[PBEsol on HSE06 geometries] monoclinic HfO2, boron interstitial defect (B(i)), charge 0, spin 1/2, about C1 symmetry, nucleus: Hf with 7 O at 2.04 to 2.23 Å, 2.97 Å from the atom with the most spin (remark: hardly checked against measurements for such a metal; this charge is never the stable one; the orbital term is left out, and may be large; the isotropic part lacks core polarization): isotropic hyperfine coupling constant of ¹⁷⁷Hf = 28.2 MHz, axial part (A∥ − A_iso)/2 of the ¹⁷⁷Hf hyperfine tensor = 1.47 MHz